1. NaIF6 (R-3): DFT (r2SCAN) m_h (∥ ab) 22 m_0, hole effective mass along c 10 m_0
2. Dy2BaSe4 (Pnma): r2SCAN+rVV10 a-axis hole effective mass 0.35 m_0, hole effective mass along c 1.4 m_0, m_h* along b 2.0 m_0
3. LiBBr4 (P-42c): r2SCAN+rVV10 m_h (∥ ab) 3.2 m_0, hole effective mass along c 1.6 m_0
4. TiCaF6 (C2/m): DFT (r2SCAN) m_h* along b 4.6 m_0, hole effective mass along c 4.8 m_0, hole effective mass perpendicular to the bc plane 31 m_0
5. Cs2In4O7 (P-31m): DFT (r2SCAN) m_h (∥ ab) 2.8 m_0, hole effective mass along c 1.2 m_0
6. RbFr3Te2 (P-4m2): r2SCAN+rVV10 m_h (∥ ab) 3.1 m_0, hole effective mass along c 1.4 m_0
7. SnNp3Tl2S8 (R3m): r2SCAN+rVV10 m_h (∥ ab) 2.5 m_0, hole effective mass along c 0.61 m_0
8. Sr2AgB2O6 (C2/m): DFT (r2SCAN) m_h* along b 0.35 m_0, m_h* (21° from c*) 21 m_0